| Compound | Symmetry | Functional | Energy of mixing from Ga7N3As4 and Ga7N3Sb4 in the R3 structure [meV/atom] |
|---|---|---|---|
| Ga7N3SbAs3 | R3 | r2SCAN meta-GGA | 16.24 |